Simulation summary

Q: What does r2SCAN+rVV10 give for Ge3Te2Se [P3m1]?
A: The 1D u_rms(Ge) at 298 K is 0.111 angstrom, the 1D u_rms(Te) at 298 K is 0.095 angstrom and the 1D u_rms(Se) at 298 K is 0.103 angstrom.

Q: What does r2SCAN+rVV10 give for H2SeO4 [P212121]?
A: The 1D u_rms(H) at 298 K is 0.179 angstrom, the 1D u_rms(Se) at 298 K is 0.111 angstrom and the 1D u_rms(O) at 298 K is 0.144 angstrom.